DFT results

Within r2SCAN+U, Pb3Fe2F12 (P-1, no. 2) is found to have a sizes of spin moments (with spin-orbit coupling, Fe) of 4.05 μB.

Within r2SCAN meta-GGA, FeNi2 (C2/m) is found to have an energy of formation of -0.05 eV per atom.

Within r2SCAN shifted to the HSE06 gap, CaSiTeO6 (P-31c) is found to have a refractive index at 589 nm (across c) of 1.83 and a refractive index at 589 nm (along c) of 1.75.

Within r2SCAN+rVV10, C12H8CoN4 (C2/c, no. 15) is found to have a gap slope with pressure of -9.3 meV/GPa, a computed gap slope with log volume of 0.08 eV, a computed least direct gap slope with log volume of 0.23 eV, a log moment slope with log volume of 0.02 and a hydrostatic bulk modulus of 8.7 GPa.

Ag3GeF9 (C2/c, no. 15) was studied in HSE06 hybrid DFT, where its computed least direct gap equals 1.08 eV.

SrLa2O4 (Fd-3m, no. 227) was studied in r2SCAN meta-GGA, where its mean Bader charge (Sr) equals 1.61 e, its mean Bader charge (La) equals 2.07 e and its mean Bader charge (O) equals -1.44 e.

RhPt8Al2 (C2/m, no. 12) was studied in r2SCAN meta-GGA, where its mean Bader charge (Rh) equals 0.23 e, its mean Bader charge (Pt) equals -0.59 e and its mean Bader charge (Al) equals 2.25 e.

RbGaSiO4 (P31c, no. 159) was studied in r2SCAN meta-GGA, where its electron density of states mass equals 0.46 m_e, its effective density of conduction states at 300 K equals 7.8e+18 per cm³, its distance to the next conduction band equals 1.68 eV, its hole mass equals 3.6 m_e, its hole density of states mass equals 6.7 m_e and its effective density of valence states at 300 K equals 4.3e+20 per cm³.